First-principles data

Within r2SCAN+rVV10, TlCuHfSe3 (space group Cmcm) is found to have a min ω_opt(Γ) of 32 cm^-1 and a maximum vibrational wavenumber of 223 cm^-1.